DFT results

[transition-state theory on RPBE with r2SCAN+rVV10's prefactor] isolated Cr adatom at the A-type step (square microfacet) of Cu(111) (remark: the same calculation in r2SCAN+rVV10 missed its lab check on barriers): rate per path of hopping along the step's foot (25 °C) = 1.2e+09 s⁻¹, rate per path of hopping along the step's foot (100 °C) = 5.9e+09 s⁻¹, rate per path of hopping along the step's foot (250 °C) = 3.5e+10 s⁻¹, rate per path of hopping along the step's foot (400 °C) = 9.5e+10 s⁻¹
[transition-state theory on r2SCAN+rVV10] single Al atom adsorbed at the B step edge (triangular microfacet) of Re(0001) (remark: this method missed its lab check on barriers): rate per path of hopping along the step's foot (25 °C) = 2e+06 s⁻¹, rate per path of hopping along the step's foot (100 °C) = 3.6e+07 s⁻¹, rate per path of hopping along the step's foot (250 °C) = 9.9e+08 s⁻¹, rate per path of hopping along the step's foot (400 °C) = 6.2e+09 s⁻¹
[transition-state theory on r2SCAN+rVV10 with PBEsol's prefactor] single Fe atom adsorbed at the B step edge (triangular microfacet) of Ti(0001) (remark: this method missed its lab check on barriers; the adatom is metastable, as it's lower once it enters or rearranges the surface; functionals disagree on its spin; the prefactor is assumed, and may be tenfold off): rate per path of hopping along the step's foot (25 °C) = 1.5e+10 s⁻¹, rate per path of hopping along the step's foot (100 °C) = 4.3e+10 s⁻¹
[transition-state theory on PBEsol with r2SCAN+rVV10's prefactor] a single Ru adatom at a close-packed step of Ag(100) (remark: the same calculation in r2SCAN+rVV10 missed its lab check on barriers; the adatom is metastable, as it's lower once it enters or rearranges the surface): rate per path of hopping along the step's foot (25 °C) = 1500 s⁻¹, rate per path of hopping along the step's foot (100 °C) = 110000 s⁻¹, rate per path of hopping along the step's foot (250 °C) = 1.6e+07 s⁻¹, rate per path of hopping along the step's foot (400 °C) = 2.5e+08 s⁻¹
[transition-state theory on RPBE with PBEsol's prefactor] isolated Bi adatom at the A-type step (square microfacet) of Ru(0001) (remark: the same calculation in r2SCAN+rVV10 missed its lab check on barriers): rate per path of hopping along the step's foot (25 °C) = 130000 s⁻¹, rate per path of hopping along the step's foot (100 °C) = 3.6e+06 s⁻¹, rate per path of hopping along the step's foot (250 °C) = 1.6e+08 s⁻¹, rate per path of hopping along the step's foot (400 °C) = 1.3e+09 s⁻¹
[transition-state theory on RPBE with r2SCAN+rVV10's prefactor] lone Mg adatom at a B-type step edge on the Mg(0001) surface (remark: the same calculation in r2SCAN+rVV10 missed its lab check on barriers): rate per path of hopping along the step's foot (25 °C) = 8.3e+09 s⁻¹, rate per path of hopping along the step's foot (100 °C) = 2.6e+10 s⁻¹, rate per path of hopping along the step's foot (250 °C) = 9.7e+10 s⁻¹
[transition-state theory on RPBE with PBEsol's prefactor] a single Au adatom at a B step (with a triangular microfacet) of Rh(111) (remark: the same calculation in r2SCAN+rVV10 missed its lab check on barriers): rate per path of hopping along the step's foot (25 °C) = 100000 s⁻¹, rate per path of hopping along the step's foot (100 °C) = 2.9e+06 s⁻¹, rate per path of hopping along the step's foot (250 °C) = 1.3e+08 s⁻¹, rate per path of hopping along the step's foot (400 °C) = 1.1e+09 s⁻¹
[transition-state theory on PBEsol with r2SCAN+rVV10's prefactor] single In atom adsorbed at the B step edge (triangular microfacet) of Au(111) (remark: the same calculation in r2SCAN+rVV10 missed its lab check on barriers): rate per path of hopping along the step's foot (25 °C) = 2.1e+08 s⁻¹, rate per path of hopping along the step's foot (100 °C) = 1.2e+09 s⁻¹, rate per path of hopping along the step's foot (250 °C) = 9.4e+09 s⁻¹, rate per path of hopping along the step's foot (400 °C) = 2.9e+10 s⁻¹
[transition-state theory on RPBE with PBEsol's prefactor] single Sn atom adsorbed at the B step edge (triangular microfacet) of Hf(0001) (remark: the same calculation in r2SCAN+rVV10 missed its lab check on barriers; the program warned about an electronic state): rate per path of hopping along the step's foot (25 °C) = 6.2e+07 s⁻¹, rate per path of hopping along the step's foot (100 °C) = 4.8e+08 s⁻¹, rate per path of hopping along the step's foot (250 °C) = 5e+09 s⁻¹, rate per path of hopping along the step's foot (400 °C) = 1.8e+10 s⁻¹
[transition-state theory on RPBE with PBEsol's prefactor] single Ti atom adsorbed at the B step edge (triangular microfacet) of Pd(111) (remark: the same calculation in r2SCAN+rVV10 missed its lab check on barriers; the adatom is metastable, as it's lower once it enters or rearranges the surface; the slab's magnetism may be an artefact): rate per path of hopping along the step's foot (25 °C) = 6.1e+08 s⁻¹, rate per path of hopping along the step's foot (100 °C) = 3.2e+09 s⁻¹, rate per path of hopping along the step's foot (250 °C) = 2.1e+10 s⁻¹, rate per path of hopping along the step's foot (400 °C) = 5.8e+10 s⁻¹
[transition-state theory on RPBE with r2SCAN+rVV10's prefactor] isolated Mg adatom at the A-type step (square microfacet) of Ir(111) (remark: the same calculation in r2SCAN+rVV10 missed its lab check on barriers): rate per path of hopping along the step's foot (25 °C) = 680000 s⁻¹, rate per path of hopping along the step's foot (100 °C) = 1.7e+07 s⁻¹, rate per path of hopping along the step's foot (250 °C) = 6.5e+08 s⁻¹, rate per path of hopping along the step's foot (400 °C) = 4.9e+09 s⁻¹
[transition-state theory on r2SCAN+rVV10] isolated Hf adatom at a close-packed step edge of W(110) (remark: this method missed its lab check on barriers; the slab's magnetism may be an artefact): rate per path of hopping along the step's foot (25 °C) = 22 s⁻¹, rate per path of hopping along the step's foot (100 °C) = 3400 s⁻¹, rate per path of hopping along the step's foot (250 °C) = 1.1e+06 s⁻¹, rate per path of hopping along the step's foot (400 °C) = 2.7e+07 s⁻¹